Computed values

* Cd8S6TeSe (Pm): evGW0@r²SCAN photon energy at which the absorption coefficient reaches 10 μm⁻¹ 3.336 eV, reflectance at 589 nm 18.57 %, RI at 589 nm 2.509, extinction coefficient k at 589 nm 0.103, RI at 193 nm 2.624, extinction coefficient k at 193 nm 1.685